Computed values

Formula & Space group & Case & Theory & Electron affinity χ [eV] \\
\hline
Sc$_{2}$BiO$_{4}$Br & #123 & (101) facet, 3.6 Å thick film & PBE & 3.41 \\
ScInN$_{2}$ & #123 & (110) facet, 4.5 Å thick film & PBE0 & 3.00 \\